Simulation summary

Q: What does PET-OMat-S (machine-learned potential) give for HfN₂V (space group Imm2)?
A: The formation energy is -1.3 eV/atom.

Q: What does GGA-PBEsol give for FMnN (space group Pmn2₁)?
A: The formation energy is -1.0 eV/atom.

Task: estimate the revPBE result for AlLuN₂ (space group I4₁/amd) (remark: doubtful: it includes the strain energy of another functional's geometry).
Answer: formation energy -1.1 eV/atom

Task: estimate the SCAN result for HgPbTe₂ (space group P3m1) (remark: doubtful: it includes the strain energy of another functional's geometry).
Answer: formation energy -0.2 eV/atom

Task: estimate the r²SCAN result for Si₈TaTi₃ (space group Cm).
Answer: formation energy -0.5 eV/atom

Q: What does PET-OMat-S (machine-learned potential) give for Ge3Si3N8 (space group Pm)?
A: The formation energy is -0.6 eV/atom.

Task: estimate the GGA-PBEsol result for CuAuGa2Se4 (space group I-4).
Answer: formation energy -0.4 eV/atom

Task: estimate the r²SCAN result for K2Li8NbSbO10 (space group P1) (remark: doubtful: it includes the strain energy of another functional's geometry).
Answer: formation energy -2.2 eV/atom

Task: estimate the GGA-PBEsol result for TiTaN2 (space group P3m1).
Answer: formation energy -1.2 eV/atom

Experimentally, O2Si (α-quartz, P3121) has a formation enthalpy of -217 kcal/mol, or -3.137 eV/atom (298 K).
Q: What does PBE+D3(BJ) give for keatite (O₂Si) (remark: doubtful: it includes the strain energy of another functional's geometry)?
A: The formation energy is -2.7 eV/atom.

Task: estimate the SevenNet-l3i5 (machine-learned potential) result for Al₂Cd₄CuIr (space group R3m).
Answer: formation energy 0.0 eV/atom

Q: What does GGA-PBE give for MoNbS₂Se₂ (space group P6̄m2) (remark: doubtful: it includes the strain energy of another functional's geometry)?
A: The formation energy is -0.8 eV/atom.